PuWB<sub>4</sub> (space group No. 55) | DFT (r2SCAN) | avg. Bader charge (Pu): 1.49 e | avg. Bader charge (W): 0.85 e | avg. Bader charge (B): -0.59 e
Ca<sub>3</sub>Pd<sub>2</sub>Ag<sub>4</sub> (space group No. 12) | DFT (r2SCAN) | avg. Bader charge (Ca): 1.39 e | avg. Bader charge (Pd): -0.96 e | avg. Bader charge (Ag): -0.56 e
Ni$_{2}$NdB$_{2}$C (space group I4/mmm) | DFT (r2SCAN) | avg. Bader charge (Nd): 1.70 e | avg. Bader charge (Ni): -0.13 e | avg. Bader charge (B): 0.47 e | avg. Bader charge (C): -2.38 e
CaAlGe (space group P-6m2) | DFT (r2SCAN) | avg. Bader charge (Ca): 1.36 e | avg. Bader charge (Al): 1.12 e | avg. Bader charge (Ge): -2.49 e
Y<sub>2</sub>AgAu<sub>3</sub>Ga<sub>4</sub> (space group No. 115) | DFT (r2SCAN) | avg. Bader charge (Y): 1.79 e | avg. Bader charge (Ag): -0.44 e | avg. Bader charge (Au): -1.36 e | avg. Bader charge (Ga): 0.23 e
GdCoIn5 (space group P4/mmm) | DFT (r2SCAN) | avg. Bader charge (Gd): 1.30 e | avg. Bader charge (Co): -0.48 e | avg. Bader charge (In): -0.16 e
Sr<sub>3</sub>Pt<sub>2</sub>Ga<sub>3</sub> (space group No. 63) | DFT (r2SCAN) | avg. Bader charge (Sr): 1.34 e | avg. Bader charge (Pt): -1.62 e | avg. Bader charge (Ga): -0.26 e
LiHgPdF<sub>6</sub> (space group No. 102) | DFT (r2SCAN) | avg. Bader charge (Li): 0.93 e | avg. Bader charge (Hg): 1.37 e | avg. Bader charge (Pd): 1.62 e | avg. Bader charge (F): -0.65 e
Ce<sub>6</sub>Mg<sub>23</sub>Sn (space group No. 225) | DFT (r2SCAN) | avg. Bader charge (Ce): 1.04 e | avg. Bader charge (Mg): -0.19 e | avg. Bader charge (Sn): -1.78 e
La<sub>6</sub>MgGa (space group No. 139) | DFT (r2SCAN) | avg. Bader charge (La): 0.35 e | avg. Bader charge (Mg): -0.43 e | avg. Bader charge (Ga): -1.67 e
C<sub>6</sub>H<sub>17</sub>BClN (space group No. 4) | r2SCAN+rVV10 | avg. Bader charge (C): 0.12 e | avg. Bader charge (H): -0.04 e | avg. Bader charge (B): 1.99 e | avg. Bader charge (N): -1.22 e | avg. Bader charge (Cl): -0.74 e
Y3MgRh2 (space group P4/mmm) | DFT (r2SCAN) | avg. Bader charge (Y): 1.47 e | avg. Bader charge (Mg): -0.44 e | avg. Bader charge (Rh): -1.99 e
MgPd<sub>6</sub>Ag<sub>2</sub> (space group No. 136) | DFT (r2SCAN) | avg. Bader charge (Mg): 1.62 e | avg. Bader charge (Pd): -0.25 e | avg. Bader charge (Ag): -0.05 e
SrCaCuGeSi<sub>2</sub> (space group No. 69) | DFT (r2SCAN) | avg. Bader charge (Sr): 1.38 e | avg. Bader charge (Ca): 1.41 e | avg. Bader charge (Cu): -0.51 e | avg. Bader charge (Ge): -1.04 e | avg. Bader charge (Si): -0.62 e
MgCuAgAu (space group No. 129) | DFT (r2SCAN) | avg. Bader charge (Mg): 1.61 e | avg. Bader charge (Cu): -0.19 e | avg. Bader charge (Ag): -0.32 e | avg. Bader charge (Au): -1.10 e
C17H17N3OS (space group P-1) | r2SCAN+rVV10 | avg. Bader charge (C): 0.18 e | avg. Bader charge (H): 0.07 e | avg. Bader charge (O): -1.25 e | avg. Bader charge (N): -1.02 e | avg. Bader charge (S): 0.21 e
triclinic TlSbS<sub>2</sub> | r2SCAN+rVV10 | avg. Bader charge (Tl): 0.62 e | avg. Bader charge (Sb): 1.20 e | avg. Bader charge (S): -0.91 e
SrMn2Cl6 (space group P-31m) | r2SCAN+U+rVV10 | avg. Bader charge (Sr): 1.65 e | avg. Bader charge (Mn): 1.47 e | avg. Bader charge (Cl): -0.77 e
Cs<sub>3</sub>Tl<sub>3</sub>HgBr<sub>8</sub> (space group No. 166) | r2SCAN+rVV10 | avg. Bader charge (Cs): 0.84 e | avg. Bader charge (Tl): 0.68 e | avg. Bader charge (Hg): 0.80 e | avg. Bader charge (Br): -0.67 e
Y<sub>2</sub>Al<sub>3</sub>Si<sub>4</sub> (space group No. 64) | DFT (r2SCAN) | avg. Bader charge (Y): 1.63 e | avg. Bader charge (Al): 1.61 e | avg. Bader charge (Si): -2.02 e
Y<sub>2</sub>ScAl<sub>3</sub> (space group No. 123) | DFT (r2SCAN) | avg. Bader charge (Y): 1.32 e | avg. Bader charge (Sc): 1.30 e | avg. Bader charge (Al): -1.31 e
InSn (space group No. 65) | DFT (r2SCAN) | avg. Bader charge (In): 0.11 e | avg. Bader charge (Sn): -0.11 e
monoclinic LaAgGe2S6 (space group C2/c) | DFT (r2SCAN) | avg. Bader charge (Ag): 0.43 e | avg. Bader charge (La): 1.98 e | avg. Bader charge (Ge): 1.43 e | avg. Bader charge (S): -0.88 e
La<sub>4</sub>AsSe<sub>3</sub> (space group No. 139) | r2SCAN+rVV10 | avg. Bader charge (La): 1.58 e | avg. Bader charge (As): -1.82 e | avg. Bader charge (Se): -1.49 e
YIrGaAl<sub>4</sub> (space group No. 123) | DFT (r2SCAN) | avg. Bader charge (Y): 1.39 e | avg. Bader charge (Ir): -5.27 e | avg. Bader charge (Ga): -1.15 e | avg. Bader charge (Al): 1.26 e
Pd<sub>6</sub>GeSi<sub>2</sub> (space group No. 189) | DFT (r2SCAN) | avg. Bader charge (Pd): -0.33 e | avg. Bader charge (Ge): 0.43 e | avg. Bader charge (Si): 0.78 e
C<sub>4</sub>H<sub>16</sub>Br<sub>3</sub>CeO<sub>4</sub> (space group No. 2) | r2SCAN+rVV10 | avg. Bader charge (Ce): 2.16 e | avg. Bader charge (H): 0.19 e | avg. Bader charge (C): 0.44 e | avg. Bader charge (O): -1.20 e | avg. Bader charge (Br): -0.70 e
MgHf4GaC2 (space group P-6m2) | DFT (r2SCAN) | avg. Bader charge (Mg): 1.11 e | avg. Bader charge (Hf): 1.13 e | avg. Bader charge (Ga): -1.08 e | avg. Bader charge (C): -2.29 e
CoIr<sub>3</sub> (space group No. 47) | DFT (r2SCAN) | avg. Bader charge (Co): 0.50 e | avg. Bader charge (Ir): -0.17 e
Cs<sub>2</sub>DyLuS<sub>4</sub> (space group No. 164) | r2SCAN+rVV10 | avg. Bader charge (Cs): 0.78 e | avg. Bader charge (Dy): 1.96 e | avg. Bader charge (Lu): 2.01 e | avg. Bader charge (S): -1.38 e
Pr3Pt2 (space group R-3) | DFT (r2SCAN) | avg. Bader charge (Pr): 1.29 e | avg. Bader charge (Pt): -1.93 e
C<sub>15</sub>H<sub>16</sub>N<sub>2</sub>O<sub>4</sub> (space group No. 2) | r2SCAN+rVV10 | avg. Bader charge (C): 0.31 e | avg. Bader charge (H): 0.19 e | avg. Bader charge (O): -1.24 e | avg. Bader charge (N): -1.32 e